Calculated properties

formula, space group, method, remark, excess enthalpy over a mechanical mixture of P312 AgTlSnF6 and P312 AgTlSnCl6 [meV per atom]
SnTlAgCl3F3, P1, LDA, doubtful: it includes the strain energy of another functional's geometry, -30.00
AgTlSnClF5, P1, LDA, doubtful: it includes the strain energy of another functional's geometry, -16.41